First-principles data

| Crystal | Symmetry | Case | Method | Remark | Result |
|---|---|---|---|---|---|
| Ru7Co | Fm-3m, No. 225 | - | RPA@PBEsol | doubtful: it includes the strain energy of another functional's geometry | E_f 0.2 eV/atom |
| InGa3Sb3As | R3m, No. 160 | [11-20] axis strained uniaxially by -3% | PBEsol+D3(BJ) | - | calculated band gap 0.0 eV |
| C2HgN2Se2 | P2_1/c, No. 14 | - | r2SCAN+D3(BJ)-ATM | - | hole effective mass mh* harmonically averaged over directions 1.240 mₑ |
| V3Si2C2N3 | R3m, No. 160 | - | r²SCAN | doubtful | net magnetic moment μ 0.3 μB per atom |
| InGaZnO4 | R3m | -3% biaxial strain in the (11-20) plane | PET-OMat-S (machine-learned potential) | - | elastic strain energy 15.09 meV/atom; mean in-plane normal stress in the tension-positive convention -6.479 GPa |
| ZnHgV2O7 | C2/m, No. 12 | C2-type order, 67% pairs of dissimilar atoms | HSE06 | - | calculated band gap 3.0 eV |
| Ba2Fe2O7 | Fd-3m, No. 227 | in the Ba2Ru2O7 lattice | PBEsol | - | calculated band gap 0.0 eV |
| TiCo4Ge3 | I4/mmm | +2.4% biaxial strain in the (001) plane | PBEsol | - | electronic density of states near the Fermi level (within about 0.2 eV) 0.858 states/eV per atom; spin polarization around the Fermi energy -41.08 %; maximum local spin moment 0.683 μB; elastic strain energy 9.414 meV/atom; mean in-plane normal stress in the tension-positive convention 5.490 GPa |